Calculated properties

## asymmetric 48.9° grain boundary (1 -4 0)/(-10 -2 7) (Σ51) in fcc Cu
r2SCAN + Landauer transport results
remark: this method missed its lab check
areal resistance: 0.196 fΩ m²
average electron reflection coefficient, incident from the (1 -4 0) grain: 17.5 %
average electron reflection coefficient, incident from the (-10 -2 7) grain: 19.2 %
Landauer–Büttiker conductance per unit area: 0.9372 ×10¹⁵ S/m²

## interface in the body-centred cubic Mo(110)/CsCl-type RuAl(110) stack, lower crystal first, 11:6 ratio of surface cells, max. strain 0.6%, 9° between close-packed directions of adjacent crystals
LAK + Landauer transport results
remark: the same calculation in r2SCAN missed its lab check on sharp joins of pure metals; an idealized interface
areal resistance: 1.23 fΩ m²
mean electron reflectivity seen from the lower Mo: 56.5 %
mean backscattering probability for electrons from the upper RuAl: 64.0 %
Landauer–Büttiker conductance per unit area: 0.4882 ×10¹⁵ S/m²